Simulation summary

When BaLa$_{2}$Se$_{3}$ in P$\bar{3}$m1 is calculated with DFT (PBEsol), the minimum optical phonon frequency ω$_{min}$ at the Γ point (imaginary modes negative) is 75.75 1/cm.